SevenNet-l3i5 (machine-learned potential) gives In₂NiIr₂Ti₃Si in Amm2 a VRH shear modulus G of 40.48 GPa, a Young's modulus (Voigt–Reuss–Hill average) of 109.7 GPa, a VRH Poisson's ratio of 0.355, a longitudinal sound speed in the polycrystalline material of 4.297 km/s, a transverse sound velocity v_t of the polycrystalline aggregate of 2.035 km/s and a Θ_D (elastic) of 270.9 K. MACE-MPA-0 (machine-learned potential) predicts that intermetallic CoAl₂Sn₂ in C2/m has a VRH shear modulus G of 17.50 GPa, a Young's modulus (Voigt–Reuss–Hill average) of 48.66 GPa, a VRH Poisson's ratio of 0.391, a longitudinal sound speed in the polycrystalline material of 4.000 km/s, a transverse sound velocity v_t of the polycrystalline aggregate of 1.696 km/s and a Θ_D (elastic) of 213.4 K.